Simulation summary

Co2Ag3Al3 (P4/mmm), at 5 GPa; r2SCAN+rVV10; magnetization M: 0.24 Bohr magnetons per atom
Ta6Pt7 (R-3m, #166); EAM (force field); K0: 190 GPa
Ca2Ni3P (R-3m, #166); DFT-PBEsol; ΔHf: -0.46 eV atom⁻¹
AuSn (P6/mmm, #191); DFT-PBEsol; ΔHf: 0.00 eV atom⁻¹ [experiment: AuSn (nickel arsenide structure, P63/mmc): formation enthalpy -31 kJ/mol]